At the hybrid DFT (HSE06) level, Cd on Si's site in diamond cubic Si (space group Fd-3m) (charge 0, spin 1, about C3v symmetry, nucleus: Cd with 4 Si at 2.47 to 2.58 Å, part of the defect, 2.57 Å from the atom with the most spin) (remark: the ground state is unsure; the isotropic part lacks core polarization) shows an isotropic hyperfine parameter a(¹¹¹Cd) of 163 MHz and an anisotropic ¹¹¹Cd hyperfine coupling constant b (A∥ = a + 2b) of 36.8 MHz.